{"compound": "wurtzite ZnO", "space_group": "P63mc", "system": "complex of N replacing O and an O monovacancy, charge +2, spin 1/2, about Cs symmetry, nucleus: Zn with 3 O at 1.95 to 1.97 Å and 1 N at 2.06 Å, 2.06 Å from the atom with the most spin, mean of 2 alike", "method": "HSE06", "remark": "the isotropic part lacks core polarization", "⁶⁷Zn isotropic hyperfine interaction A_iso [MHz]": -6.95, "⁶⁷Zn anisotropic hyperfine constant b (A∥ = a + 2b) [MHz]": 7.62}